First-principles data

HfZr<sub>2</sub>Zn (#123)
functional: r2SCAN
remark: metallic, and in good metals electrons carry most of the heat
K/G: 2.36
longitudinal speed of sound: 4.35 km s⁻¹
transverse sound velocity: 2.26 km s⁻¹
Debye velocity: 2.53 km s⁻¹
Θ<sub>D</sub>: 274 K
κ<sub>min</sub>: 0.65 W m⁻¹ K⁻¹

Cs<sub>3</sub>BeBr<sub>5</sub> (#140)
functional: r2SCAN+rVV10
K/G: 1.71
longitudinal speed of sound: 2.58 km s⁻¹
transverse sound velocity: 1.48 km s⁻¹
Debye velocity: 1.64 km s⁻¹
Θ<sub>D</sub>: 148 K
κ<sub>min</sub>: 0.28 W m⁻¹ K⁻¹

Sr<sub>2</sub>YNbO<sub>6</sub> (strontium yttrium niobate) (#14)
functional: r2SCAN
K/G: 1.90
longitudinal speed of sound: 6.85 km s⁻¹
transverse sound velocity: 3.81 km s⁻¹
Debye velocity: 4.24 km s⁻¹
Θ<sub>D</sub>: 523 K
κ<sub>min</sub>: 1.4 W m⁻¹ K⁻¹

Ba<sub>2</sub>Sr<sub>3</sub>Sb<sub>4</sub> (#14)
functional: r2SCAN+rVV10
K/G: 1.61
longitudinal speed of sound: 3.52 km s⁻¹
transverse sound velocity: 2.05 km s⁻¹
Debye velocity: 2.27 km s⁻¹
Θ<sub>D</sub>: 203 K
κ<sub>min</sub>: 0.38 W m⁻¹ K⁻¹

BaSr<sub>7</sub>MnTi<sub>7</sub>O<sub>24</sub> (#160)
functional: r2SCAN+U
K/G: 1.54
longitudinal speed of sound: 7.82 km s⁻¹
transverse sound velocity: 4.61 km s⁻¹
Debye velocity: 5.11 km s⁻¹
Θ<sub>D</sub>: 666 K
κ<sub>min</sub>: 1.8 W m⁻¹ K⁻¹

Cs<sub>5</sub>Cd<sub>2</sub>Tl<sub>11</sub> (#38)
functional: r2SCAN
remark: metallic, and in good metals electrons carry most of the heat
K/G: 1.74
longitudinal speed of sound: 1.78 km s⁻¹
transverse sound velocity: 1.02 km s⁻¹
Debye velocity: 1.13 km s⁻¹
Θ<sub>D</sub>: 99 K
κ<sub>min</sub>: 0.18 W m⁻¹ K⁻¹

BiNi<sub>2</sub>ScO<sub>6</sub> (#146)
functional: r2SCAN+U
K/G: 2.18
longitudinal speed of sound: 6.36 km s⁻¹
transverse sound velocity: 3.39 km s⁻¹
Debye velocity: 3.79 km s⁻¹
Θ<sub>D</sub>: 502 K
κ<sub>min</sub>: 1.4 W m⁻¹ K⁻¹

Sr<sub>2</sub>Cu<sub>2</sub>Zn<sub>3</sub> (#12)
functional: r2SCAN
remark: metallic, and in good metals electrons carry most of the heat
K/G: 2.20
longitudinal speed of sound: 3.87 km s⁻¹
transverse sound velocity: 2.06 km s⁻¹
Debye velocity: 2.30 km s⁻¹
Θ<sub>D</sub>: 248 K
κ<sub>min</sub>: 0.58 W m⁻¹ K⁻¹

Hf<sub>4</sub>AgAuN<sub>2</sub> (#38)
functional: r2SCAN
remark: metallic, and in good metals electrons carry most of the heat
K/G: 2.09
longitudinal speed of sound: 4.58 km s⁻¹
transverse sound velocity: 2.48 km s⁻¹
Debye velocity: 2.77 km s⁻¹
Θ<sub>D</sub>: 330 K
κ<sub>min</sub>: 0.85 W m⁻¹ K⁻¹

Ba<sub>3</sub>Au<sub>2</sub>As<sub>4</sub> (#12)
functional: r2SCAN+rVV10
remark: metallic, and in good metals electrons carry most of the heat
K/G: 1.90
longitudinal speed of sound: 3.48 km s⁻¹
transverse sound velocity: 1.93 km s⁻¹
Debye velocity: 2.15 km s⁻¹
Θ<sub>D</sub>: 212 K
κ<sub>min</sub>: 0.45 W m⁻¹ K⁻¹

Fr<sub>2</sub>HgF<sub>4</sub> (#139)
functional: r2SCAN
K/G: 3.04
longitudinal speed of sound: 2.50 km s⁻¹
transverse sound velocity: 1.20 km s⁻¹
Debye velocity: 1.35 km s⁻¹
Θ<sub>D</sub>: 140 K
κ<sub>min</sub>: 0.33 W m⁻¹ K⁻¹

Pt<sub>2</sub>ScO<sub>6</sub> (#162)
functional: r2SCAN
remark: metallic, and in good metals electrons carry most of the heat
K/G: 2.53
longitudinal speed of sound: 5.73 km s⁻¹
transverse sound velocity: 2.91 km s⁻¹
Debye velocity: 3.26 km s⁻¹
Θ<sub>D</sub>: 432 K
κ<sub>min</sub>: 1.3 W m⁻¹ K⁻¹

TaCrAl (Amm2)
functional: r2SCAN
remark: metallic, and in good metals electrons carry most of the heat
K/G: 1.66
longitudinal speed of sound: 5.64 km s⁻¹
transverse sound velocity: 3.26 km s⁻¹
Debye velocity: 3.62 km s⁻¹
Θ<sub>D</sub>: 440 K
κ<sub>min</sub>: 1.1 W m⁻¹ K⁻¹

CoRh<sub>5</sub>Ga<sub>6</sub> (#71)
functional: r2SCAN
remark: metallic, and in good metals electrons carry most of the heat
K/G: 2.90
longitudinal speed of sound: 5.31 km s⁻¹
transverse sound velocity: 2.58 km s⁻¹
Debye velocity: 2.90 km s⁻¹
Θ<sub>D</sub>: 365 K
κ<sub>min</sub>: 1.0 W m⁻¹ K⁻¹

C<sub>26</sub>H<sub>16</sub>CuN<sub>4</sub>O<sub>4</sub> (#2)
functional: r2SCAN+rVV10
K/G: 2.43
longitudinal speed of sound: 4.29 km s⁻¹
transverse sound velocity: 2.21 km s⁻¹
Debye velocity: 2.47 km s⁻¹
Θ<sub>D</sub>: 338 K
κ<sub>min</sub>: 1.0 W m⁻¹ K⁻¹

CrRu3Ga2 (P4/mmm)
functional: r2SCAN
remark: metallic, and in good metals electrons carry most of the heat
K/G: 1.95
longitudinal speed of sound: 6.11 km s⁻¹
transverse sound velocity: 3.37 km s⁻¹
Debye velocity: 3.75 km s⁻¹
Θ<sub>D</sub>: 471 K
κ<sub>min</sub>: 1.3 W m⁻¹ K⁻¹

Ba<sub>3</sub>V<sub>2</sub>O<sub>7</sub> (#139)
functional: r2SCAN+U
K/G: 1.92
longitudinal speed of sound: 5.65 km s⁻¹
transverse sound velocity: 3.13 km s⁻¹
Debye velocity: 3.49 km s⁻¹
Θ<sub>D</sub>: 431 K
κ<sub>min</sub>: 1.1 W m⁻¹ K⁻¹

RbBa4Sb3O (I4/mcm)
functional: r2SCAN+rVV10
K/G: 1.56
longitudinal speed of sound: 3.20 km s⁻¹
transverse sound velocity: 1.88 km s⁻¹
Debye velocity: 2.08 km s⁻¹
Θ<sub>D</sub>: 187 K
κ<sub>min</sub>: 0.35 W m⁻¹ K⁻¹

Sc<sub>3</sub>Rh<sub>2</sub>Sn (#123)
functional: r2SCAN
remark: metallic, and in good metals electrons carry most of the heat
K/G: 2.37
longitudinal speed of sound: 4.97 km s⁻¹
transverse sound velocity: 2.58 km s⁻¹
Debye velocity: 2.89 km s⁻¹
Θ<sub>D</sub>: 324 K
κ<sub>min</sub>: 0.80 W m⁻¹ K⁻¹

Mg2ScMoO6 (P1)
functional: r2SCAN+U
K/G: 2.00
longitudinal speed of sound: 8.05 km s⁻¹
transverse sound velocity: 4.41 km s⁻¹
Debye velocity: 4.91 km s⁻¹
Θ<sub>D</sub>: 660 K
κ<sub>min</sub>: 1.9 W m⁻¹ K⁻¹

C<sub>13</sub>H<sub>11</sub>ClCuN<sub>3</sub> (#36)
functional: r2SCAN+rVV10
K/G: 2.52
longitudinal speed of sound: 3.56 km s⁻¹
transverse sound velocity: 1.81 km s⁻¹
Debye velocity: 2.03 km s⁻¹
Θ<sub>D</sub>: 283 K
κ<sub>min</sub>: 0.87 W m⁻¹ K⁻¹

Ti<sub>2</sub>MoIr (#225)
functional: r2SCAN
remark: metallic, and in good metals electrons carry most of the heat
K/G: 2.41
longitudinal speed of sound: 5.69 km s⁻¹
transverse sound velocity: 2.94 km s⁻¹
Debye velocity: 3.29 km s⁻¹
Θ<sub>D</sub>: 397 K
κ<sub>min</sub>: 1.1 W m⁻¹ K⁻¹

Sc2ZrP (Cmcm)
functional: r2SCAN
remark: metallic, and in good metals electrons carry most of the heat
K/G: 1.52
longitudinal speed of sound: 6.39 km s⁻¹
transverse sound velocity: 3.78 km s⁻¹
Debye velocity: 4.19 km s⁻¹
Θ<sub>D</sub>: 459 K
κ<sub>min</sub>: 1.1 W m⁻¹ K⁻¹

BaSr2MnO5 (I4/mcm)
functional: r2SCAN+U
K/G: 1.71
longitudinal speed of sound: 5.46 km s⁻¹
transverse sound velocity: 3.13 km s⁻¹
Debye velocity: 3.47 km s⁻¹
Θ<sub>D</sub>: 416 K
κ<sub>min</sub>: 1.1 W m⁻¹ K⁻¹

TaCo<sub>2</sub>B<sub>3</sub> (#62)
functional: r2SCAN
remark: metallic, and in good metals electrons carry most of the heat
K/G: 1.50
longitudinal speed of sound: 7.26 km s⁻¹
transverse sound velocity: 4.31 km s⁻¹
Debye velocity: 4.78 km s⁻¹
Θ<sub>D</sub>: 688 K
κ<sub>min</sub>: 2.1 W m⁻¹ K⁻¹

La5Zr3N8 (R-3m)
functional: r2SCAN
remark: metallic, and in good metals electrons carry most of the heat
K/G: 1.71
longitudinal speed of sound: 6.51 km s⁻¹
transverse sound velocity: 3.73 km s⁻¹
Debye velocity: 4.14 km s⁻¹
Θ<sub>D</sub>: 494 K
κ<sub>min</sub>: 1.2 W m⁻¹ K⁻¹

CdSb2 (I4122)
functional: r2SCAN+rVV10
K/G: 2.29
longitudinal speed of sound: 3.02 km s⁻¹
transverse sound velocity: 1.59 km s⁻¹
Debye velocity: 1.77 km s⁻¹
Θ<sub>D</sub>: 167 K
κ<sub>min</sub>: 0.35 W m⁻¹ K⁻¹

Ca<sub>2</sub>La<sub>4</sub>Sb<sub>3</sub>N<sub>2</sub> (#139)
functional: r2SCAN+rVV10
remark: metallic, and in good metals electrons carry most of the heat
K/G: 1.93
longitudinal speed of sound: 4.36 km s⁻¹
transverse sound velocity: 2.41 km s⁻¹
Debye velocity: 2.69 km s⁻¹
Θ<sub>D</sub>: 262 K
κ<sub>min</sub>: 0.55 W m⁻¹ K⁻¹

Co4B3 (C2/c)
functional: r2SCAN
remark: metallic, and in good metals electrons carry most of the heat
K/G: 1.98
longitudinal speed of sound: 7.52 km s⁻¹
transverse sound velocity: 4.13 km s⁻¹
Debye velocity: 4.61 km s⁻¹
Θ<sub>D</sub>: 679 K
κ<sub>min</sub>: 2.2 W m⁻¹ K⁻¹

HoPdTl (#189)
functional: r2SCAN
remark: metallic, and in good metals electrons carry most of the heat
K/G: 3.27
longitudinal speed of sound: 3.32 km s⁻¹
transverse sound velocity: 1.55 km s⁻¹
Debye velocity: 1.74 km s⁻¹
Θ<sub>D</sub>: 186 K
κ<sub>min</sub>: 0.46 W m⁻¹ K⁻¹

Y5AlSi5 (Cmcm)
functional: r2SCAN
remark: metallic, and in good metals electrons carry most of the heat
K/G: 1.44
longitudinal speed of sound: 6.37 km s⁻¹
transverse sound velocity: 3.83 km s⁻¹
Debye velocity: 4.23 km s⁻¹
Θ<sub>D</sub>: 456 K
κ<sub>min</sub>: 1.0 W m⁻¹ K⁻¹

Y3NbFe8 (R3m)
functional: r2SCAN
remark: metallic, and in good metals electrons carry most of the heat
K/G: 1.75
longitudinal speed of sound: 5.32 km s⁻¹
transverse sound velocity: 3.03 km s⁻¹
Debye velocity: 3.37 km s⁻¹
Θ<sub>D</sub>: 399 K
κ<sub>min</sub>: 1.0 W m⁻¹ K⁻¹